{"formula": "InGaZnO4 (IGZO)", "sg": "No. 10", "case": "Os_Ga defect, Ga and Zn ordered in rows, charge +3, spin 1, about Cs symmetry, nucleus: In with 6 O at 2.14 to 2.39 Å, 3.72 Å from the atom with the most spin", "xc": "DFT-HSE06", "¹¹⁵In nuclear quadrupole coupling constant [MHz]": 239, "quadrupolar asymmetry parameter ηQ": 0.45, "spin-up minus spin-down electron count in the atom's Voronoi cell [electrons]": 0.003, "p-projected spin magnetization within the atom's PAW sphere [electrons]": 0.001, "d-orbital spin population in the atom's PAW sphere [electrons]": 0.002}
{"formula": "bixbyite indium sesquioxide", "case": "Co_In defect, charge 0, spin 2, on the In site with 6 O at a mean 2.18 Å, about S6 symmetry, nucleus: In with 6 O at 2.13 to 2.23 Å, 3.31 Å from the atom with the most spin, mean of 6 alike", "xc": "DFT-HSE06", "¹¹⁵In nuclear quadrupole coupling constant [MHz]": 115, "quadrupolar asymmetry parameter ηQ": 0.85, "spin-up minus spin-down electron count in the atom's Voronoi cell [electrons]": 0.001}